- calcium thiosilicate [Fddd, orthorhombic], silver substituting for calcium (Ag_Ca), 1 in 8: r²SCAN+D3(BJ)-ATM (remark: doubtful: it includes the strain energy of another functional's geometry) substitution energy 5.54 eV
- ordered PdSe0.5S1.5 [P2_1, monoclinic], tellurium substituting for selenium (Te_Se), 1 in 4: DFT-r2SCAN (remark: doubtful: it includes the strain energy of another functional's geometry) substitution energy 0.20 eV
- CdBeSe2 [Pmc2_1, orthorhombic], arsenic substituting for selenium (As_Se) (site 1 of 2), 1 in 16: DFT (LDA) (remark: doubtful: it includes the strain energy of another functional's geometry) substitution energy 2.09 eV
- GaIn5As2Sb4 [Pm, monoclinic], phosphorus substituting for antimony (P_Sb) (site 4 of 4), 1 in 8: PET-OMAD-S (machine-learned potential) substitution energy -0.04 eV
- Ti5In11 [P4mm], Sn substituting for In (site 1 of 7), 1 in 22: PET-OMAD-S (machine-learned potential) substitution energy 0.04 eV
- AlGa6As5Sb2 [P1, triclinic], silicon substituting for antimony (Si_Sb) (next to 3 Al and 1 Ga), 1 in 6: DFT-r2SCAN (remark: doubtful) substitution energy 0.68 eV
- HfBe2 [P6/mmm, hexagonal], scandium substituting for hafnium (Sc_Hf), 1 in 12: PET-MAD-S 1.6 (machine-learned potential) substitution energy 0.58 eV
- BiSn3Cu4 [Pmm2, orthorhombic], lead substituting for bismuth (Pb_Bi), 1 in 4: MACE-MPA-0 (machine-learned potential) substitution energy 0.13 eV
- Sn2Rh [I4/mcm, tetragonal], iridium substituting for rhodium (Ir_Rh), 1 in 8: DFT-PBEsol substitution energy 0.56 eV
- CaPt3B [P4mm], S substituting for B, 1 in 8: MACE-MPA-0 (machine-learned potential) substitution energy 0.60 eV
- SnTi2Mg [P4/mmm, tetragonal], lead substituting for magnesium (Pb_Mg), 1 in 8: WC (remark: doubtful: it includes the strain energy of another functional's geometry) substitution energy 0.43 eV
- Mo5Hf5Ge6 [P321, trigonal], silicon substituting for germanium (Si_Ge) (next to 2 Ge, 5 Hf and 4 Mo), 1 in 12: DFT-PBEsol substitution energy -0.42 eV